First-principles data

Formula  Space group  Method  Result
monoclinic CsTi5Se8  #12  DFT-r2SCAN  3d-projected local density of states at the Fermi level per eV per titanium atom 0.97; 4p-projected local density of states at the Fermi level per eV per selenium atom 0.064
orthorhombic LaMn2GeC  #63  DFT-r2SCAN  average QTAIM atomic volume of La 20.1 Å³; average QTAIM atomic volume of Mn 13.4 Å³; average QTAIM atomic volume of Ge 22.1 Å³; average QTAIM atomic volume of C 15.2 Å³
monoclinic Co2Rh3  #12  DFT-r2SCAN  average volume per atom 12.9 Å³/atom
Rb2CdCl3F  Immm  r²SCAN+rVV10  hull distance 22 meV atom⁻¹; cohesive energy per atom 3.29 eV/atom; density 3.60 g/cm³
SrNi2AsN  Cmcm  DFT-r2SCAN  ⟨q_Bader⟩(Sr) 1.42 e; ⟨q_Bader⟩(Ni) 0.28 e; ⟨q_Bader⟩(As) -0.66 e; ⟨q_Bader⟩(N) -1.32 e
orthorhombic V6MoFe  #65  DFT-r2SCAN  interband part of Im ε(ω) at a photon energy of 3 eV 23; interband part of Im ε(ω) at a photon energy of 5 eV 10
triclinic C9H7FeO4  #2  r²SCAN+rVV10  electron effective mass along an axis tilted 15 degrees from [10−1] 5.5 m0; electron effective mass at 25° from the normal to the ac plane 10 m0
hexagonal LaPd2Ag3  #191  DFT-r2SCAN  interband part of Im ε(ω) at a photon energy of 3 eV 12; interband part of Im ε(ω) at a photon energy of 5 eV 5.7
monoclinic Ag2TiF7  #15  DFT-HSE06  calculated bandgap energy 0.92 eV
tetragonal MgIrGa  #107  DFT-r2SCAN  average volume per atom 15.1 Å³/atom
tetragonal FeNi6Sb  #123  DFT-r2SCAN  electric field gradient (EFG) Vzz at iron nuclei 0.39 ×10²¹ V/m²; ηQ(Fe) 0.00; electric field gradient (EFG) Vzz at antimony nuclei 5.74 ×10²¹ V/m²; ηQ(Sb) 0.00; modulus of the antimony nuclear quadrupole coupling e²Qq/h 75.3 MHz; highest nuclear quadrupole resonance frequency of antimony 22.6 MHz
trigonal SrMgPt2Ga2  #164  DFT-r2SCAN  average QTAIM atomic volume of Sr 19.6 Å³; average QTAIM atomic volume of Mg 5.6 Å³; average QTAIM atomic volume of Pt 30.0 Å³; average QTAIM atomic volume of Ga 17.9 Å³